According to DFT-r2SCAN, the (100) face of V2C (Pnma) (V-terminated, with C beneath) has a mean in-plane tensile surface stress of 1.9 N/m.